First-principles data

formula, system, functional, remark, mean length of the stretching bonds [Å], Cartesian force constant between the bond's two atoms (along the bond) [eV/Å²], share of the named motion in the band [%]
amorphous SiO₂ slab bearing 4.1 OH per square nanometer of surface, "band of the C-C stretch of CH bonded to two C (mixed with the bend of CH bonded to two C; the 3rd highest in wavenumber of 4 such; one mode per cell) at the reacting site after the step O-H* + SiPh(OMe)3 → O-SiPh(OMe)2* + MeOH, 1.5 nm² per periodic cell", r²SCAN+rVV10, "one small patch, and a learned potential made the glass; the product may have lower forms", 1.400, 30.6, 63